First-principles data

At the r2SCAN level, GaYSeO6 in #149 shows a net magnetization of 0.00 μB per atom.
At the r2SCAN level, BePt4Li4B in #83 (remark: relaxed again into space group P4/m) shows an electrical resistivity of a square nanowire 8 nm wide at 300 K (r2SCAN) of 45.9 μΩ cm.
At the r2SCAN level, Re3NaO9 in #123 shows a mass per unit volume of 7.45 g/cc, an energy above the lowest-energy combination of other phases of 17 meV atom⁻¹, a cohesive energy per atom of 5.61 eV atom⁻¹ and a DOS at EF of 0.24 per eV per atom.
At the PBEsol with the coupling to phonons level, Ir2BaAs2 in #139 shows a linear specific heat coefficient of 11.46 mJ/(mol K²).
At the r2SCAN level, BaCe(BO3)2 in R-3 shows a cell volume per atom of 14.5 Å3/atom.
According to r2SCAN+rVV10, La3Si3F2 in #63 has a cell volume per atom of 20.8 Å3/atom.
According to r2SCAN, TlCa2 in #194 (wavelength: 300, thickness: 10) has a minimum plasma frequency over polarization directions of 2.45 eV, an intermediate principal plasma energy normalized to the largest of 0.62, a reflectivity R(λ = 300 nm) of 43 %, a negative of the ratio of the real to the imaginary part of the permittivity at 300 nm of 0.27, a L* of 81 and a colour coordinate a* of 0.00.
According to vdW-DF3-opt2, zirconium oxide in #60 has a calculated VBM–CBM gap of 4.31 eV. Measurements on ZrO2 (phase not stated) find a band gap of 5.8 eV (indirect).
According to r2SCAN, TlNbSeBr4 in C2 has a ΔEf of -0.98 eV atom⁻¹.
According to r2SCAN's bands fitted to HSE06's (with spin-orbit coupling), Ba2InTaO6 in Fm-3m (temperature: 600, bands: hse06, doping: 21) has a HSE06+SOC band gap of the bands used (negative for band overlap) of 5.88 eV.
According to a learned potential, on a structure that the potential relaxed and DFT didn't, Al2CuLi in #164 has a volume after relaxation with a machine-learning interatomic potential instead of DFT of 14.47 Å3/atom, a MLFF formation energy E_form of the MLFF-optimised structure without DFT re-optimisation of -0.206 eV atom⁻¹ and a machine-learned force field energy above the hull of competing phases (MLFF-optimised geometry, not optimised by DFT) of 3 meV atom⁻¹.
At the r2SCAN level, NaMg2Au4 in I4/mmm shows a calculated VBM–CBM gap of 0.00 eV.